Relaxed structures from a DFT study of an adlayer of CH3O on Co/Si-terminated CoSi2(110)

They can include metastable forms and reference structures, such as a clean host or a free molecule. Learned potentials proposed many of the starting structures, and made any amorphous part.

A slab (C6Co30H18O6Si60), relaxed in rev-vdW-DF2 with the first 54 atoms held:
120
Lattice="11.3475 0 0 -3.7825 10.6985 0 0 0 25" pbc="T T F"
Co 0 0 6
Si 6.935 0.446 6
Si 9.456 1.337 6
Co 5.043 1.783 6
Si 0.63 2.229 6
Si 3.152 3.12 6
Co -1.261 3.566 6
Si 5.674 4.012 6
Si 8.195 4.904 6
Co 3.783 5.349 6
Si -0.63 5.795 6
Si 1.891 6.687 6
Co -2.522 7.132 6
Si 4.413 7.578 6
Si 6.935 8.47 6
Co 2.522 8.915 6
Si -1.891 9.361 6
Si 0.63 10.253 6
Si 1.261 0.446 7.891
Co 8.195 0.892 7.891
Si 3.783 1.337 7.891
Si 6.304 2.229 7.891
Co 1.891 2.675 7.891
Si 8.826 3.12 7.891
Si 0 4.012 7.891
Co 6.935 4.458 7.891
Si 2.522 4.904 7.891
Si 5.043 5.795 7.891
Co 0.63 6.241 7.891
Si 7.565 6.687 7.891
Si -1.261 7.578 7.891
Co 5.674 8.024 7.891
Si 1.261 8.47 7.891
Si 3.782 9.361 7.891
Co -0.63 9.807 7.891
Si 6.304 10.253 7.891
Co 0 0 9.783
Si 6.935 0.446 9.783
Si 9.456 1.337 9.783
Co 5.043 1.783 9.783
Si 0.63 2.229 9.783
Si 3.152 3.12 9.783
Co -1.261 3.566 9.783
Si 5.674 4.012 9.783
Si 8.195 4.904 9.783
Co 3.783 5.349 9.783
Si -0.63 5.795 9.783
Si 1.891 6.687 9.783
Co -2.522 7.132 9.783
Si 4.413 7.578 9.783
Si 6.935 8.47 9.783
Co 2.522 8.915 9.783
Si -1.891 9.361 9.783
Si 0.63 10.253 9.783
Si 6.322 2.296 11.621
Si 0.027 3.991 11.642
Si 2.493 4.902 11.648
Si -1.252 7.607 11.639
Si 1.283 0.455 11.666
Co 8.127 0.838 11.693
Si 3.794 1.333 11.701
Co 1.903 2.66 11.652
Si 8.825 3.086 11.684
Co 6.969 4.503 11.678
Si 5.067 5.779 11.661
Co 0.578 6.252 11.716
Si 7.604 6.724 11.733
Co 5.693 8.013 11.659
Si 1.298 8.461 11.717
Si 3.785 9.33 11.68
Co -0.596 9.805 11.689
Si 6.266 10.258 11.653
Co 11.3 0.029 13.465
Co 5.149 1.809 13.493
Si 0.594 2.223 13.489
Si 3.242 3.102 13.466
Co -1.226 3.593 13.506
Si 5.662 4.016 13.526
Si 8.294 4.973 13.487
Co 3.773 5.303 13.476
Si 1.984 6.695 13.488
Si 4.431 7.46 13.459
Si 7.019 8.49 13.469
Si -1.951 9.495 13.502
Si 0.739 10.307 13.506
Si 9.473 1.411 13.554
Si -0.518 5.684 13.607
Co -2.425 7.258 13.552
Co 2.59 8.845 13.574
Si 7.077 0.735 13.737
O 1.973 2.572 14.718
O 6.964 4.58 14.744
O 5.745 7.909 14.673
O -0.665 9.959 14.709
O -0.869 6.877 14.853
O 3.559 10.096 14.859
H 1.498 4.222 15.913
H 7.807 3.109 15.965
C 1.794 3.168 16.019
C 7.163 3.998 16.048
C 5.894 7.54 16.056
C -0.822 10.406 16.067
H 3.525 0.644 16.19
C -1.057 6.51 16.219
H 6.923 7.184 16.208
C 3.154 10.211 16.224
H -1.892 10.59 16.248
H -1.526 5.514 16.305
H 5.181 6.729 16.27
H 2.151 10.665 16.304
H 6.177 3.712 16.442
H 1.009 2.604 16.544
H 2.75 3.1 16.56
H 7.63 4.752 16.699
H -0.074 6.493 16.722
H -1.703 7.266 16.695
H 5.692 8.416 16.689
H 3.133 9.2 16.66
H -0.44 9.632 16.75
H 7.665 0.141 16.765

A slab (C6Co30H18O6Si60), relaxed in rev-vdW-DF2 with the first 54 atoms held:
120
Lattice="11.3475 0 0 -3.7825 10.6985 0 0 0 25" pbc="T T F"
Co 0 0 6
Si 6.935 0.446 6
Si 9.456 1.337 6
Co 5.043 1.783 6
Si 0.63 2.229 6
Si 3.152 3.12 6
Co -1.261 3.566 6
Si 5.674 4.012 6
Si 8.195 4.904 6
Co 3.783 5.349 6
Si -0.63 5.795 6
Si 1.891 6.687 6
Co -2.522 7.132 6
Si 4.413 7.578 6
Si 6.935 8.47 6
Co 2.522 8.915 6
Si -1.891 9.361 6
Si 0.63 10.253 6
Si 1.261 0.446 7.891
Co 8.195 0.892 7.891
Si 3.783 1.337 7.891
Si 6.304 2.229 7.891
Co 1.891 2.675 7.891
Si 8.826 3.12 7.891
Si 0 4.012 7.891
Co 6.935 4.458 7.891
Si 2.522 4.904 7.891
Si 5.043 5.795 7.891
Co 0.63 6.241 7.891
Si 7.565 6.687 7.891
Si -1.261 7.578 7.891
Co 5.674 8.024 7.891
Si 1.261 8.47 7.891
Si 3.782 9.361 7.891
Co -0.63 9.807 7.891
Si 6.304 10.253 7.891
Co 0 0 9.783
Si 6.935 0.446 9.783
Si 9.456 1.337 9.783
Co 5.043 1.783 9.783
Si 0.63 2.229 9.783
Si 3.152 3.12 9.783
Co -1.261 3.566 9.783
Si 5.674 4.012 9.783
Si 8.195 4.904 9.783
Co 3.783 5.349 9.783
Si -0.63 5.795 9.783
Si 1.891 6.687 9.783
Co -2.522 7.132 9.783
Si 4.413 7.578 9.783
Si 6.935 8.47 9.783
Co 2.522 8.915 9.783
Si -1.891 9.361 9.783
Si 0.63 10.253 9.783
Si 3.766 1.282 11.622
Si 0.027 4.019 11.647
Si 7.548 6.631 11.622
Si 3.809 9.368 11.647
Si 1.237 0.465 11.714
Co 8.204 0.89 11.651
Si 6.311 2.217 11.688
Co 1.928 2.703 11.71
Si 8.8 3.135 11.666
Co 6.902 4.436 11.679
Si 2.536 4.909 11.69
Si 5.02 5.814 11.714
Co 0.639 6.239 11.651
Si -1.254 7.566 11.688
Co 5.71 8.052 11.71
Si 1.235 8.484 11.666
Co -0.663 9.785 11.678
Si 6.319 10.258 11.689
Si 9.465 1.448 13.446
Si 1.9 6.797 13.446
Si 6.865 0.465 13.473
Co 4.978 1.758 13.485
Si 0.574 2.198 13.515
Co -1.232 3.606 13.466
Si 5.593 3.972 13.509
Si 8.228 4.908 13.515
Si -0.7 5.814 13.473
Co 8.761 7.108 13.485
Si 4.356 7.547 13.515
Co 2.551 8.955 13.466
Si -1.972 9.322 13.509
Si 0.663 10.257 13.515
Co 11.3 0.054 13.585
Si 3.135 2.973 13.596
Co 3.735 5.403 13.586
Si 6.917 8.322 13.596
O 8.159 1.03 14.668
O 0.594 6.379 14.667
O 6.953 4.367 14.752
O -0.612 9.716 14.752
O 2.717 4.116 14.863
O 6.499 9.466 14.862
H 2.34 0.494 15.974
H 6.121 5.844 15.972
C 8.028 1.41 16.051
C 6.771 4.958 16.053
C 0.465 6.753 16.052
C -0.793 10.306 16.053
H 6.997 1.754 16.215
H 8.735 2.229 16.248
C 3.119 3.902 16.217
H -0.566 7.099 16.219
C 6.899 9.253 16.217
H 4.098 3.393 16.265
H 1.174 7.571 16.252
H 7.879 8.745 16.266
H 7.76 5.252 16.433
H 0.196 10.598 16.433
H 8.25 0.54 16.686
H 2.361 3.276 16.72
H 6.314 4.209 16.716
H 3.187 4.881 16.715
H 0.686 5.88 16.683
H 6.142 8.627 16.719
H -1.251 9.555 16.715
H 6.966 10.233 16.714

A slab (C6Co30H18O6Si60), relaxed in rev-vdW-DF2 with the first 54 atoms held:
120
Lattice="11.3475 0 0 -3.7825 10.6985 0 0 0 25" pbc="T T F"
Co 0 0 6
Si 6.935 0.446 6
Si 9.456 1.337 6
Co 5.043 1.783 6
Si 0.63 2.229 6
Si 3.152 3.12 6
Co -1.261 3.566 6
Si 5.674 4.012 6
Si 8.195 4.904 6
Co 3.783 5.349 6
Si -0.63 5.795 6
Si 1.891 6.687 6
Co -2.522 7.132 6
Si 4.413 7.578 6
Si 6.935 8.47 6
Co 2.522 8.915 6
Si -1.891 9.361 6
Si 0.63 10.253 6
Si 1.261 0.446 7.891
Co 8.195 0.892 7.891
Si 3.783 1.337 7.891
Si 6.304 2.229 7.891
Co 1.891 2.675 7.891
Si 8.826 3.12 7.891
Si 0 4.012 7.891
Co 6.935 4.458 7.891
Si 2.522 4.904 7.891
Si 5.043 5.795 7.891
Co 0.63 6.241 7.891
Si 7.565 6.687 7.891
Si -1.261 7.578 7.891
Co 5.674 8.024 7.891
Si 1.261 8.47 7.891
Si 3.782 9.361 7.891
Co -0.63 9.807 7.891
Si 6.304 10.253 7.891
Co 0 0 9.783
Si 6.935 0.446 9.783
Si 9.456 1.337 9.783
Co 5.043 1.783 9.783
Si 0.63 2.229 9.783
Si 3.152 3.12 9.783
Co -1.261 3.566 9.783
Si 5.674 4.012 9.783
Si 8.195 4.904 9.783
Co 3.783 5.349 9.783
Si -0.63 5.795 9.783
Si 1.891 6.687 9.783
Co -2.522 7.132 9.783
Si 4.413 7.578 9.783
Si 6.935 8.47 9.783
Co 2.522 8.915 9.783
Si -1.891 9.361 9.783
Si 0.63 10.253 9.783
Si 1.293 0.476 11.647
Si 6.345 2.222 11.623
Si 0.032 3.97 11.639
Co 8.197 0.88 11.661
Si 3.784 1.323 11.686
Co 1.928 2.684 11.677
Si 8.81 3.126 11.673
Co 6.912 4.49 11.723
Si 2.533 4.931 11.71
Si 5.035 5.797 11.677
Co 0.59 6.234 11.714
Si 7.594 6.712 11.721
Si -1.269 7.58 11.672
Co 5.687 8.013 11.654
Si 1.25 8.454 11.659
Si 3.795 9.373 11.664
Co -0.628 9.791 11.665
Si 6.284 10.242 11.658
Co 0.004 0.035 13.445
Si 6.902 0.433 13.529
Si 9.511 1.375 13.472
Co 5.109 1.815 13.481
Si 0.604 2.233 13.518
Si 3.24 3.15 13.504
Co -1.237 3.57 13.501
Si 8.311 4.945 13.493
Si 1.963 6.701 13.503
Si 4.357 7.656 13.453
Si 6.997 8.518 13.459
Co 2.496 8.928 13.48
Si -1.944 9.455 13.492
Si 0.69 10.314 13.472
Si 5.76 3.925 13.573
Co 3.8 5.426 13.58
Si -0.537 5.672 13.58
Co -2.492 7.232 13.585
O 8.263 0.865 14.744
O 5.672 8.094 14.669
O -0.644 9.945 14.698
O 1.929 2.639 14.757
O 5.404 5.054 14.868
O -0.911 6.825 14.854
H 7.782 2.513 15.938
H 1.746 4.346 15.944
C 8.081 1.459 16.045
C 1.698 3.249 16.041
C 5.568 8.453 16.06
C -0.777 10.402 16.058
H 3.613 0.614 16.175
H 4.763 3.607 16.244
C 5.209 4.617 16.214
C -1.14 6.422 16.208
H 6.08 9.415 16.211
H -1.838 10.634 16.237
H -1.729 5.49 16.251
H 4.501 8.553 16.306
H 0.697 2.95 16.384
H 7.298 0.891 16.568
H 9.037 1.391 16.586
H 2.468 2.893 16.742
H 6.186 4.596 16.728
H 4.54 5.332 16.716
H -0.167 6.273 16.706
H -1.696 7.229 16.709
H 6.036 7.667 16.67
H -0.427 9.613 16.738

A slab (C8Co30H24O8Si60), relaxed in rev-vdW-DF2 with the first 54 atoms held:
130
Lattice="11.3475 0 0 -3.7825 10.6985 0 0 0 25" pbc="T T F"
Co 0 0 6
Si 6.935 0.446 6
Si 9.456 1.337 6
Co 5.043 1.783 6
Si 0.63 2.229 6
Si 3.152 3.12 6
Co -1.261 3.566 6
Si 5.674 4.012 6
Si 8.195 4.904 6
Co 3.783 5.349 6
Si -0.63 5.795 6
Si 1.891 6.687 6
Co -2.522 7.132 6
Si 4.413 7.578 6
Si 6.935 8.47 6
Co 2.522 8.915 6
Si -1.891 9.361 6
Si 0.63 10.253 6
Si 1.261 0.446 7.891
Co 8.195 0.892 7.891
Si 3.783 1.337 7.891
Si 6.304 2.229 7.891
Co 1.891 2.675 7.891
Si 8.826 3.12 7.891
Si 0 4.012 7.891
Co 6.935 4.458 7.891
Si 2.522 4.904 7.891
Si 5.043 5.795 7.891
Co 0.63 6.241 7.891
Si 7.565 6.687 7.891
Si -1.261 7.578 7.891
Co 5.674 8.024 7.891
Si 1.261 8.47 7.891
Si 3.782 9.361 7.891
Co -0.63 9.807 7.891
Si 6.304 10.253 7.891
Co 0 0 9.783
Si 6.935 0.446 9.783
Si 9.456 1.337 9.783
Co 5.043 1.783 9.783
Si 0.63 2.229 9.783
Si 3.152 3.12 9.783
Co -1.261 3.566 9.783
Si 5.674 4.012 9.783
Si 8.195 4.904 9.783
Co 3.783 5.349 9.783
Si -0.63 5.795 9.783
Si 1.891 6.687 9.783
Co -2.522 7.132 9.783
Si 4.413 7.578 9.783
Si 6.935 8.47 9.783
Co 2.522 8.915 9.783
Si -1.891 9.361 9.783
Si 0.63 10.253 9.783
Si 6.325 2.25 11.645
Si 8.8 3.153 11.635
Si 0.026 3.979 11.635
Si 2.501 4.883 11.645
Si -1.24 7.599 11.644
Si 1.234 8.502 11.635
Si 3.809 9.328 11.635
Si 6.284 10.232 11.644
Si 1.229 0.437 11.705
Si 3.814 1.346 11.705
Co 1.893 2.64 11.667
Co 6.932 4.492 11.667
Si 5.011 5.786 11.705
Si 7.597 6.695 11.705
Co 5.676 7.99 11.667
Co -0.632 9.841 11.667
Co 8.195 0.892 11.797
Co 0.63 6.241 11.797
Si 6.923 0.323 13.543
Si 9.467 1.461 13.544
Co 5.116 1.861 13.536
Si 0.556 2.204 13.488
Si 3.22 3.06 13.454
Co -1.261 3.566 13.479
Si 5.606 4.072 13.454
Si 8.269 4.929 13.487
Co 3.71 5.272 13.536
Si -0.642 5.672 13.544
Si 1.903 6.81 13.543
Co -2.449 7.21 13.535
Si 4.339 7.553 13.487
Si 7.003 8.409 13.453
Co 2.522 8.915 13.479
Si -1.96 9.422 13.453
Si 0.704 10.278 13.487
Co 7.492 10.621 13.536
O 1.956 2.562 14.685
O 6.871 4.571 14.685
O 5.738 7.912 14.684
O -0.696 9.919 14.684
O 9.705 0.381 14.923
O 6.685 1.401 14.924
O 2.14 5.731 14.924
O -0.879 6.753 14.923
H 10.415 1.943 16.128
C 1.918 2.785 16.102
C 6.91 4.347 16.102
H -1.578 5.188 16.132
H 2.843 7.297 16.129
C 5.705 8.123 16.102
C -0.664 9.709 16.103
H 2.191 10.535 16.126
C 6.299 0.888 16.204
C 10.091 0.89 16.204
C -1.264 6.244 16.204
C 2.526 6.242 16.204
H 1.166 3.556 16.327
H 7.663 3.577 16.326
H 0.089 8.942 16.338
H 4.952 8.89 16.336
H 2.914 3.126 16.419
H 5.914 4.005 16.42
H 6.702 8.464 16.419
H -1.661 9.368 16.418
H 10.92 0.278 16.595
H 5.472 1.501 16.596
H 1.665 1.84 16.607
H 7.162 5.292 16.607
H 3.359 5.635 16.593
H -2.101 6.849 16.59
H 5.457 7.174 16.6
H -0.416 10.659 16.599
H 9.233 0.825 16.894
H 7.158 0.951 16.893
H 1.669 6.171 16.895
H -0.409 6.322 16.896

A slab (C8Co30H24O8Si60), relaxed in rev-vdW-DF2 with the first 54 atoms held:
130
Lattice="11.3475 0 0 -3.7825 10.6985 0 0 0 25" pbc="T T F"
Co 0 0 6
Si 6.935 0.446 6
Si 9.456 1.337 6
Co 5.043 1.783 6
Si 0.63 2.229 6
Si 3.152 3.12 6
Co -1.261 3.566 6
Si 5.674 4.012 6
Si 8.195 4.904 6
Co 3.783 5.349 6
Si -0.63 5.795 6
Si 1.891 6.687 6
Co -2.522 7.132 6
Si 4.413 7.578 6
Si 6.935 8.47 6
Co 2.522 8.915 6
Si -1.891 9.361 6
Si 0.63 10.253 6
Si 1.261 0.446 7.891
Co 8.195 0.892 7.891
Si 3.783 1.337 7.891
Si 6.304 2.229 7.891
Co 1.891 2.675 7.891
Si 8.826 3.12 7.891
Si 0 4.012 7.891
Co 6.935 4.458 7.891
Si 2.522 4.904 7.891
Si 5.043 5.795 7.891
Co 0.63 6.241 7.891
Si 7.565 6.687 7.891
Si -1.261 7.578 7.891
Co 5.674 8.024 7.891
Si 1.261 8.47 7.891
Si 3.782 9.361 7.891
Co -0.63 9.807 7.891
Si 6.304 10.253 7.891
Co 0 0 9.783
Si 6.935 0.446 9.783
Si 9.456 1.337 9.783
Co 5.043 1.783 9.783
Si 0.63 2.229 9.783
Si 3.152 3.12 9.783
Co -1.261 3.566 9.783
Si 5.674 4.012 9.783
Si 8.195 4.904 9.783
Co 3.783 5.349 9.783
Si -0.63 5.795 9.783
Si 1.891 6.687 9.783
Co -2.522 7.132 9.783
Si 4.413 7.578 9.783
Si 6.935 8.47 9.783
Co 2.522 8.915 9.783
Si -1.891 9.361 9.783
Si 0.63 10.253 9.783
Si 6.335 2.224 11.616
Si 2.518 4.867 11.638
Si -1.24 7.632 11.614
Co -0.605 9.842 11.647
Si 1.263 0.422 11.675
Co 8.197 0.898 11.698
Si 3.826 1.357 11.677
Si 8.839 3.118 11.69
Si -0.02 4.037 11.662
Co 6.932 4.449 11.677
Si 5.021 5.817 11.687
Si 7.536 6.676 11.653
Co 5.659 8.017 11.663
Si 1.271 8.48 11.68
Si 3.788 9.362 11.652
Si 6.326 10.244 11.694
Co 1.897 2.655 11.787
Co 0.612 6.236 11.777
Co -2.502 7.154 13.444
Si 6.979 8.467 13.446
Si 0.734 10.377 13.428
Si 9.522 1.312 13.498
Co 5.144 1.882 13.506
Si 0.536 2.196 13.457
Si 3.293 3.087 13.509
Co 10.092 3.515 13.537
Si 5.596 4.129 13.47
Si 8.232 4.954 13.478
Co 3.701 5.396 13.515
Si -0.736 5.83 13.539
Si 1.958 6.784 13.473
Si 4.371 7.574 13.501
Co 2.554 9 13.515
Si -1.87 9.294 13.46
Si 7.043 0.378 13.612
Co -3.723 10.611 13.581
O -0.572 9.865 14.63
O 6.882 4.606 14.717
O 5.749 7.985 14.742
O 0.989 1.34 14.919
O 6.684 1.557 14.876
O 2.745 3.949 14.932
O -0.245 4.914 14.937
O 1.478 7.565 14.96
H 4.885 9.467 15.926
C 6.714 5.201 16.016
C 5.595 8.629 16.02
H 10.617 1.718 16.063
H 4.419 3.542 16.126
H 5.682 5.572 16.097
H 7.414 6.046 16.101
H 3.117 6.867 16.062
C -0.609 9.944 16.064
C 6.521 1.16 16.233
C 0.359 1.597 16.181
C 3.33 3.695 16.207
C -0.822 5.133 16.228
C 2.085 7.234 16.207
H 6.032 0.171 16.307
H 9.554 4.621 16.313
H 6.58 9.009 16.331
H 3.295 0.296 16.367
H -0.969 6.211 16.412
H -1.587 9.566 16.395
H 0.194 9.319 16.478
H 0.775 2.517 16.621
H 7.513 1.109 16.716
H 5.901 1.911 16.747
H 2.889 2.787 16.651
H 1.5 6.448 16.713
H 5.222 7.89 16.745
H 0.564 0.74 16.841
H 6.919 4.444 16.79
H 2.111 8.139 16.836
H 3.128 4.558 16.861
H -0.132 4.718 16.981

A slab (C8Co30H24O8Si60), relaxed in rev-vdW-DF2 with the first 54 atoms held:
130
Lattice="11.3475 0 0 -3.7825 10.6985 0 0 0 25" pbc="T T F"
Co 0 0 6
Si 6.935 0.446 6
Si 9.456 1.337 6
Co 5.043 1.783 6
Si 0.63 2.229 6
Si 3.152 3.12 6
Co -1.261 3.566 6
Si 5.674 4.012 6
Si 8.195 4.904 6
Co 3.783 5.349 6
Si -0.63 5.795 6
Si 1.891 6.687 6
Co -2.522 7.132 6
Si 4.413 7.578 6
Si 6.935 8.47 6
Co 2.522 8.915 6
Si -1.891 9.361 6
Si 0.63 10.253 6
Si 1.261 0.446 7.891
Co 8.195 0.892 7.891
Si 3.783 1.337 7.891
Si 6.304 2.229 7.891
Co 1.891 2.675 7.891
Si 8.826 3.12 7.891
Si 0 4.012 7.891
Co 6.935 4.458 7.891
Si 2.522 4.904 7.891
Si 5.043 5.795 7.891
Co 0.63 6.241 7.891
Si 7.565 6.687 7.891
Si -1.261 7.578 7.891
Co 5.674 8.024 7.891
Si 1.261 8.47 7.891
Si 3.782 9.361 7.891
Co -0.63 9.807 7.891
Si 6.304 10.253 7.891
Co 0 0 9.783
Si 6.935 0.446 9.783
Si 9.456 1.337 9.783
Co 5.043 1.783 9.783
Si 0.63 2.229 9.783
Si 3.152 3.12 9.783
Co -1.261 3.566 9.783
Si 5.674 4.012 9.783
Si 8.195 4.904 9.783
Co 3.783 5.349 9.783
Si -0.63 5.795 9.783
Si 1.891 6.687 9.783
Co -2.522 7.132 9.783
Si 4.413 7.578 9.783
Si 6.935 8.47 9.783
Co 2.522 8.915 9.783
Si -1.891 9.361 9.783
Si 0.63 10.253 9.783
Si 6.322 2.24 11.648
Si 2.518 4.869 11.647
Si -1.228 7.619 11.62
Co 5.649 8.006 11.65
Si 1.231 8.489 11.633
Si 3.79 9.349 11.65
Si 6.28 10.239 11.647
Si 1.237 0.415 11.705
Si 3.809 1.353 11.699
Co 1.884 2.645 11.662
Si 8.835 3.157 11.678
Si -0.001 4.006 11.673
Co 6.937 4.478 11.657
Si 5.02 5.789 11.697
Si 7.548 6.684 11.658
Co -0.629 9.849 11.669
Co 8.206 0.906 11.808
Co 0.663 6.212 11.8
Si 0.574 2.14 13.448
Si 5.605 4.067 13.436
Si 6.994 8.414 13.43
Si 6.899 0.331 13.526
Co 5.095 1.859 13.539
Si 3.21 3.058 13.454
Co -1.241 3.564 13.537
Si 8.253 4.954 13.473
Co 3.723 5.28 13.527
Co -2.479 7.162 13.453
Si 4.325 7.564 13.474
Co 2.49 8.913 13.49
Si -1.947 9.355 13.483
Si 0.675 10.282 13.504
Co 7.5 10.613 13.533
Si 9.47 1.476 13.572
Si -0.693 5.863 13.594
Si 1.831 6.829 13.631
O 1.907 2.606 14.662
O 6.848 4.564 14.676
O 5.734 7.928 14.663
O -0.696 9.902 14.754
O 9.713 0.375 14.937
O 6.662 1.381 14.931
O 2.279 5.705 14.924
O -0.364 4.839 14.999
H 0.297 8.568 16.006
C -0.537 9.288 16.045
H 10.556 1.89 16.111
C 2.03 2.406 16.078
C 6.849 4.356 16.095
H -1.955 5.611 16.124
C 5.728 8.138 16.084
H 2.124 10.505 16.093
C 6.283 0.839 16.2
C 10.107 0.887 16.21
C 2.656 6.161 16.221
H 3.049 7.193 16.183
H 1.741 1.374 16.322
H 3.084 2.569 16.348
H 7.567 3.561 16.345
C -0.974 5.121 16.255
H -1.469 8.756 16.29
H 4.971 8.897 16.334
H 5.835 4.054 16.395
H 6.727 8.489 16.378
H 5.495 1.474 16.636
H 1.388 3.131 16.601
H 7.125 5.297 16.594
H 3.431 5.486 16.617
H 5.502 7.187 16.586
H 10.844 0.2 16.656
H -1.108 4.174 16.802
H -0.325 5.796 16.84
H -0.333 10.073 16.79
H 7.159 0.831 16.869
H 9.225 0.957 16.87
H 1.776 6.136 16.886

A slab (C8Co30H24O8Si60), relaxed in rev-vdW-DF2 with the first 54 atoms held:
130
Lattice="11.3475 0 0 -3.7825 10.6985 0 0 0 25" pbc="T T F"
Co 0 0 6
Si 6.935 0.446 6
Si 9.456 1.337 6
Co 5.043 1.783 6
Si 0.63 2.229 6
Si 3.152 3.12 6
Co -1.261 3.566 6
Si 5.674 4.012 6
Si 8.195 4.904 6
Co 3.783 5.349 6
Si -0.63 5.795 6
Si 1.891 6.687 6
Co -2.522 7.132 6
Si 4.413 7.578 6
Si 6.935 8.47 6
Co 2.522 8.915 6
Si -1.891 9.361 6
Si 0.63 10.253 6
Si 1.261 0.446 7.891
Co 8.195 0.892 7.891
Si 3.783 1.337 7.891
Si 6.304 2.229 7.891
Co 1.891 2.675 7.891
Si 8.826 3.12 7.891
Si 0 4.012 7.891
Co 6.935 4.458 7.891
Si 2.522 4.904 7.891
Si 5.043 5.795 7.891
Co 0.63 6.241 7.891
Si 7.565 6.687 7.891
Si -1.261 7.578 7.891
Co 5.674 8.024 7.891
Si 1.261 8.47 7.891
Si 3.782 9.361 7.891
Co -0.63 9.807 7.891
Si 6.304 10.253 7.891
Co 0 0 9.783
Si 6.935 0.446 9.783
Si 9.456 1.337 9.783
Co 5.043 1.783 9.783
Si 0.63 2.229 9.783
Si 3.152 3.12 9.783
Co -1.261 3.566 9.783
Si 5.674 4.012 9.783
Si 8.195 4.904 9.783
Co 3.783 5.349 9.783
Si -0.63 5.795 9.783
Si 1.891 6.687 9.783
Co -2.522 7.132 9.783
Si 4.413 7.578 9.783
Si 6.935 8.47 9.783
Co 2.522 8.915 9.783
Si -1.891 9.361 9.783
Si 0.63 10.253 9.783
Si 6.325 2.249 11.645
Si 8.799 3.154 11.635
Si 0.026 3.979 11.635
Si 2.501 4.882 11.644
Si -1.24 7.598 11.645
Si 1.234 8.503 11.635
Si 3.809 9.329 11.635
Si 6.284 10.232 11.644
Si 1.229 0.437 11.705
Si 3.814 1.346 11.705
Co 1.893 2.64 11.667
Co 6.932 4.492 11.667
Si 5.011 5.787 11.705
Si 7.597 6.695 11.705
Co 5.676 7.989 11.667
Co -0.633 9.841 11.667
Co 8.197 0.892 11.796
Co 0.632 6.241 11.797
Si 6.922 0.324 13.541
Si 9.467 1.461 13.544
Co 5.115 1.86 13.536
Si 0.556 2.204 13.487
Si 3.219 3.059 13.454
Co 10.085 3.567 13.478
Si 5.605 4.071 13.452
Si 8.268 4.929 13.488
Co 3.709 5.272 13.536
Si -0.643 5.673 13.541
Si 1.902 6.81 13.544
Co -2.45 7.209 13.536
Si 4.338 7.553 13.487
Si 7.002 8.409 13.454
Co 2.521 8.916 13.478
Si -1.96 9.421 13.453
Si 0.703 10.278 13.488
Co 7.492 10.621 13.536
O 1.953 2.564 14.685
O 6.868 4.569 14.684
O 5.736 7.913 14.685
O -0.697 9.919 14.685
O 9.705 0.382 14.924
O 6.686 1.399 14.924
O 2.141 5.732 14.925
O -0.88 6.748 14.924
H 10.409 1.948 16.128
C 1.916 2.784 16.102
C 6.904 4.348 16.102
H -1.587 5.18 16.123
H 2.853 7.296 16.125
C 5.7 8.133 16.102
C -0.659 9.696 16.102
H 2.203 10.528 16.125
C 6.301 0.885 16.203
C 10.092 0.893 16.203
C -1.264 6.233 16.203
C 2.529 6.244 16.204
H 1.16 3.551 16.33
H 7.659 3.58 16.329
H 0.097 8.93 16.327
H 4.945 8.9 16.33
H 2.911 3.13 16.419
H 5.908 4.002 16.417
H 6.696 8.479 16.418
H -1.654 9.349 16.418
H 10.927 0.287 16.591
H 5.467 1.489 16.593
H 1.669 1.837 16.605
H 7.151 5.294 16.605
H 3.358 5.633 16.595
H -2.094 6.843 16.596
H 5.453 7.186 16.605
H -0.413 10.643 16.606
H 9.237 0.821 16.896
H 7.158 0.956 16.894
H 1.671 6.181 16.895
H -0.406 6.297 16.892
